Computed values

compound	symmetry	functional	calculated smallest direct gap [eV]	expt.
ordered In0.8Ga0.2Sb0.6P0.4	#44	r2SCANh	0.642	-
AgLiTaNbO6	#146	PBE0@PBE	5.034	-
ordered Sr0.5Ca0.5TiO3	#65	HSE06	3.674	-
wurtzite AlN	P63mc	GW (G0W0@PBE)	5.784	band gap = 6.2 eV (2H, 300 K)